Calculated properties

Calculations on Zn2PCl (P-4m2) with SevenNet-0 (machine-learned potential) yield a V/N of 24.9 A^3/atom.

Calculations on Cs2S3 (Cmc2_1) with HSE06@PBE yield a calculated bandgap of 2.40 eV.